DFT results

- hydroxylated α-Al2O3(0001), with 15.3 bridging OH per nm², band of the torsion of OH bonded to Mo (mixed with the bend of OH bonded to two Al; one mode per cell) at the reacting site after the step O-MoF5* + H2O → O-MoF4(OH)* + HF (earlier: MoF6 binds at O-H and loses F as HF), 1.4 nm² cell: rev-vdW-DF2 (remark: such values missed their lab check in r2SCAN+rVV10; the product may have lower forms; less sure, as it couples to atoms that were held) harmonic normal-mode frequency 534 cm⁻¹
- freestanding Hf0.5Zr0.5O2 membrane with (-111) faces and 3 cation layers, derived from the monoclinic P21/c polymorph, alternate-plane Hf/Zr ordering, with in-plane lattice relaxation, areas of the bulk-truncated slab, bare surfaces: r²SCAN+rVV10 (remark: not checked against measurements) lower principal in-plane strain from the bulk's lattice (positive if tensile) -2.28 %, higher principal in-plane strain from the bulk's lattice (positive if tensile) -0.54 %, energy gained by relaxing the in-plane lattice 22.5 meV per cation
- a-InGaZnO4 obtained at a quenching rate of 3 K ps⁻¹, O atom (bonded to 2 In and 1 Zn; 2.64 Å from the defect) at interstitial H (charge +1; as a hydroxyl; nearest metals Ga at 2.5 Å, Zn at 2.7 Å, Zn at 2.7 Å, In at 2.8 Å and Zn at 2.8 Å): r2SCAN (remark: such values missed their lab check; a learned potential made the glass) oxygen-17 quadrupolar coupling C_Q 4.77 MHz, η (EFG) 0.40
- amorphous HfO2 with 5.0 HBr nm⁻² adsorbed on the clean surface, 1.20 nm² slab cell: r²SCAN+rVV10 (remark: a rebuilt layer, which a real surface needn't reach; from a provisional projection; one patch of a glass that a learned potential made) mean ICOHP per H–O bond, added H with 1 O neighbours -9.01 eV, mean H-O bond order (ICOBI) for added H bonded to 1 O 0.74
- amorphous SiO2 film surface with an areal OH density of 4.1/nm², inhibitor layer of (tert-butyl)(dimethylamino)dimethylsilane (bound by SiMe2(tBu)(NMe2) + H* → SiC6H15* + C2H7N), in-plane cell area 1.45 nm²: rev-vdW-DF2//r²SCAN+rVV10 (remark: r2SCAN+rVV10 missed its lab check on layers' densities and losses; one patch of a glass that a learned potential made; the slab has a lower form) coverage-dependent reaction energy per added molecule (0 to 0.7 molecules per nm²) -1.12 eV, coverage-dependent reaction energy per added molecule (0.7 to 1.4 molecules per nm²) -0.93 eV, coverage-dependent reaction energy per added molecule (1.4 to 2.1 molecules per nm²) -0.61 eV, coverage-dependent reaction energy per added molecule (2.1 to 2.8 molecules per nm²) 0.12 eV
- gaseous GaCl3(NCMe)⁻, doublet, in loosely held pieces, anion of: (acetonitrile)trichlorogallium: ωB97X-D3(BJ) Hirshfeld partial charge on gallium 0.17 e, Hirshfeld partial charge on each chlorine atom -0.35 e, Ga Hirshfeld spin population 0.69, Hirshfeld spin population per Cl atom 0.10
- free-standing (100) slab of nonpolar orthorhombic (Pbcn) ZrO2 with 6 cation layers, orientation referred to a 5.0 Å × 5.6 Å × 5.2 Å cell, in-plane strain εxx = εyy = +1.5%, uncovered faces: HSE06 on r²SCAN+rVV10 geometries (remark: this method missed its lab check; the Pbcn crystal isn't quite a minimum; the k-mesh can miss a band edge) ionization energy (IE) from the bulk VBM to the mean vacuum level of the two faces 8.55 eV
- monoclinic (P21/c) HfO2 with Y on 6.25% and Gd on 6.25% of cation sites and compensating vacancies on 3.12% of O sites, no applied stress, one SQS realization with cell contents Hf28Y2Gd2O62: r²SCAN+rVV10 average dynamical charge of Y, Born (transverse) 3.88 e, average dynamical charge of Hf, Born (transverse) 5.07 e, average dynamical charge of Gd, Born (transverse) 4.00 e, average dynamical charge of O, Born (transverse) -2.54 e
- the gas-phase reaction [PbBr2]2 → 2 PbBr2: CCSD(T)//PBE0-D3(BJ) (remark: not checked against measurements) heat of dissociation at 298 K 122.2 kJ mol⁻¹
- gaseous MoFCl3, name: trichlorofluoromolybdenum: r²SCAN-D4//ωB97X-D3(BJ) (remark: the singlet is spin-contaminated, so the true gap is probably about twice this) S–T gap E_singlet − E_triplet (without ZPVE) 0.41 eV
- cubic Ni3Si (Pm-3m): PBEsol (remark: not checked against measurements) Fermi surface area (both spin channels included) 11.6 Å⁻², Fermi velocity averaged over the Fermi surface 1.79 ×10⁵ m/s, DOS at EF 0.539 states/(eV atom)
- amorphous In-Zn oxide (In:Zn = 1:1), O atom (neighbours Zn at 1.95 Å (which has 5 O), Zn at 1.98 Å (4 O), Zn at 2.07 Å (5 O), In at 2.24 Å (6 O)), defect-free, quenched sample 2: r2SCAN (remark: not checked against measurements; a learned potential made the glass) ΔEB(O 1s, initial state) with respect to the pristine-film O average -0.42 eV
- tetragonal (P42/nmc) Hf0.5Zr0.5O2 with Ce on 6.25% of the cation sites, clamped to the polar phase's (111) plane at +1% biaxial strain, in its own lowest orientation, one quasi-random Hf15Zr15Ce2O64 cell: r2SCAN (remark: not checked against measurements; the tetragonal cell is distorted, and is tetragonal only on average; the atoms moved further after the cell was relaxed, which leaves some stress) minimum pseudocubic lattice parameter 5.110 Å, intermediate edge length of the pseudocubic cell 5.116 Å, longest pseudocubic axis 5.254 Å
- W replacing Ga, plus added H, near the interface of an amorphous HfO2 layer on amorphous InGa3Zn2O8, 1.5 Å from interface 1 on the amorphous InGa3Zn2O8 side: HSE06 (remark: one site in one model; includes a wider rearrangement of the stack; not checked against measurements) H binding energy relative to interstitial H 4.9 Å into a-InGa3Zn2O8, positive if bound, EF at the VBM of a-InGa3Zn2O8 0.74 eV, hydrogen binding energy with respect to interstitial H 4.9 Å into amorphous InGa3Zn2O8 (positive = bound), Fermi level at the conduction-band minimum of amorphous InGa3Zn2O8 0.74 eV
- gaseous Ni(O2CH), name: (formato)nickel: CCSD(T)//ωB97X-D3(BJ) (remark: not checked against measurements; a ground state's spin is unsure) EA (adiabatic) 0.60 eV, VDE of the anion 1.13 eV
- aqueous Si(OH)F-Si on an edge of a ten-atom cage cut from silicon and capped with H, as on a (100) face, reactant, before attack at the bond written as a dash: B3LYP-D4/C-PCM Si–Si distance to the leaving group 2.345 Å
- gas-phase reaction BiH3 → BiH2 + H: r²SCAN-D4//PBE0-D3(BJ) (remark: not checked against measurements) DH_298 (bond dissociation enthalpy) 240.0 kJ mol⁻¹
- pristine W(110), surface W atom (bonded to 10 W, and to C of the adsorbate; 0.1 Å above the adsorbate-free surface's top heavy atom; one of 4 alike) beside reacted tricarbonyl(1,3-cyclohexadiene)ruthenium (split into C8H8O2Ru (on W) and CO (on W)), 0.88 nm⁻² coverage: RPBE ΔSCF on r²SCAN+rVV10 geometries (remark: its lab check passed, but had no case like this; other products may be lower) W 4f7/2 core-level binding energy (CLBE, Fermi-level reference, aligned to one measured peak) 31.19 eV, ΔEB(W 4f7/2) relative to the substrate line -0.20 eV
- Ce-substituted Pca2₁ Hf0.5Zr0.5O2, 3.12% of cation sites, no applied stress, one SQS realization with cell contents Zr16Hf15CeO64: r²SCAN+rVV10 average dynamical charge of Ce, Born (transverse) 5.50 e, average dynamical charge of Hf, Born (transverse) 5.27 e, average dynamical charge of Zr, Born (transverse) 5.35 e, average dynamical charge of O, Born (transverse) -2.66 e
- Sb substituting for Si at the (101) twin boundary in MnP-type NiSi, most stable site, one solute atom per 1.01 nm²: r2SCAN shortest Sb-Ni distance from the solute 2.39 Å, shortest Sb-Si distance from the solute 2.87 Å, Bader charge of the antimony solute 0.42 e, volume of the Voronoi polyhedron around the Sb solute 15.3 Å^3
- a proton bound to O at the 180° domain wall on (100) in tetragonal PbTiO3, with a and b clamped to SrTiO3, charge +1, defect at (0, 0.5, 0.5) of the non-polar parent's cell, one defect per 65 Å² of wall: HSE06 on r²SCAN+rVV10 geometries (remark: not checked against measurements; uncorrected for its images' field, which can attract the wall) binding energy between defect and domain wall, Eb > 0 for attraction 0.221 eV, unsigned energy difference of the defect between the two domains 0.007 eV
- Cu2O(100) with 5.6 bridging OH per nm² (a model of copper's native oxide), carrying the product of O-H* + Ru(PhEt)(Et-chd) → O-Ru(PhEt)(Et-chd·H)*, reaction Ru(PhEt)(Et-chd·H)* + H2 → RuH(PhEt)* + Et-chd·H2, in-plane cell area 1.43 nm²: rev-vdW-DF2//r²SCAN+rVV10 (remark: not checked against measurements) reaction energy from the separated reactants to the separated products -0.80 eV
- gas-phase dissociative electron attachment e⁻ + CF3OCF=CF2 → CF3O⁻ + C2F3, parent molecule: perfluoro(methyl vinyl ether): B2GP-PLYP-D3(BJ)//ωB97X-D3(BJ) (remark: not checked against measurements) thermodynamic threshold (T = 0 K) 0.25 eV
- Al substituting for Hf paired with an O vacancy at the 180° domain wall on (010) in polar orthorhombic (Pca2₁) HfO2, with the tetragonal pattern reversed and the polar layers in register, which is locally Pbca, charge +1, defect at (0, 0, 0) and (0.25, -0.25, -0.25) of the non-polar parent's cell, 3-fold O site, one defect per 53 Å² of wall, wall moving with oxygen staying in its cation tetrahedron: PBEsol on r²SCAN+rVV10 geometries (remark: not checked against measurements; uncorrected for its images' field, which can attract the wall) activation energy for the domain wall to step through the defect (easier direction) 0.918 eV, Eb (wall step through the defect, harder direction) 1.080 eV, largest overall uphill energy for the domain wall to get past the defect, easier of the two directions 1.937 eV, Ea for domain-wall motion past the defect (overall, hard direction) 2.208 eV
- reaction AlH2(acac)* → AlH(acac)* + H* on Al/Ir-terminated IrAl(110), acac: acetylacetonate: rev-vdW-DF2 (remark: this method missed its lab check) apparent activation barrier, referenced to the gas-phase reactant -3.52 eV
- gaseous MoC4F6O4, the monomer of Mo2(O2CCF3)4, from the crystal with space group P-1, 1 formula unit per primitive cell: rev-vdW-DF2 molecular dipole moment 0.26 D, lowest vibrational frequency in the harmonic approximation 9 cm⁻¹
- single Pt atom on free-standing ML 1H-MoS2 with an in-plane S divacancy, both vacancies in the top face at adjacent sites: RPBE on r²SCAN+rVV10 geometries (remark: the same calculation in r2SCAN+rVV10 missed its lab check) maximum binding energy over all sites, relative to the free atom (positive = bound) 4.54 eV, transition-state energy for penetration relative to the free atom -0.06 eV, energy at the most stable site relative to an adatom on the pristine sheet -2.40 eV, saddle-point energy for permeation through the sheet, relative to an adatom on the pristine sheet 2.07 eV
- ZrO2:(Ba,Ta) in the polar Pca2₁ phase, on 3.12% and 6.25% of cation sites respectively, no applied stress, one SQS realization with cell contents Zr29Ta2BaO64: LDA (remark: not checked against measurements) BH 210 GPa, GH 103 GPa
- amorphous In-Zn oxide (In:Zn = 1:3), In atom (neighbours O at 2.10, 2.10, 2.12, 2.21 and 2.27 Å; nearest metal Zn at 3.26 Å; 2.6 Å from the defect) at an O vacancy (charge +1; the missing O was bonded to 2 In and 2 Zn; nearest metals In at 1.8 Å, Zn at 2.3 Å, In at 2.6 Å, Zn at 3.2 Å and Zn at 3.3 Å): r2SCAN (remark: a learned potential made the glass; it may ionize in a larger cell; this form is never the stable one in HSE06) s-projected atomic spin population (PAW sphere) 0.003 electrons, p-projected spin density integrated over the atomic PAW sphere 0.002 electrons, atomic d spin population ρd within the PAW radius 0.003 electrons
- second transition state in the aqueous oxidation of the Si-H bond of Si(OH)2F-H by HO2⁻, 3 further explicit waters, etchant at 1 mol/L, multistep oxidation; at this point: H-O forms, Si-H breaks and O-O breaks: B3LYP-D4/C-PCM Si-H bond distance (bond to the leaving group) 1.581 Å, modulus of the imaginary frequency ωi 685 cm⁻¹
- amorphous In-Ga mixed oxide with a molar In-to-Ga ratio of 1:2, In atom (bonded to 5 O and 1 H; to 6 O without the defect; 2.08 Å from the defect) at an O vacancy holding two H (charge +2; as one H on metal and a hydroxyl; the missing O was bonded to 1 In and 2 Ga; nearest metals Ga at 1.8 Å, In at 2.1 Å, Ga at 2.2 Å, In at 3.3 Å and Ga at 3.6 Å): HSE06 on r²SCAN geometries (remark: such values missed their lab check, which had only other elements; a learned potential made the glass; the structure isn't a minimum in HSE06) quadrupole coupling constant C_Q of ¹¹⁵In 396 MHz
- amorphous indium gallium zinc oxide with an atomic ratio of In:Ga:Zn = 4:2:3, O atom (of a hydroxyl; neighbours Zn at 2.02 Å (which has 5 O), Zn at 2.03 Å (4 O), In at 2.45 Å (6 O); H at 0.973 Å; 0.97 Å from the defect) at interstitial H (charge +1; as a hydroxyl; nearest metals Zn at 2.4 Å, In at 2.5 Å, Zn at 2.5 Å, In at 2.6 Å and In at 2.6 Å): LAK ΔSCF on r²SCAN geometries (remark: a learned potential made the glass; without the cell's charged background, about 0.2 eV higher per unit of positive charge) O 1s chemical shift in binding energy, referenced to the average of all O sites in the defect-free film 1.71 eV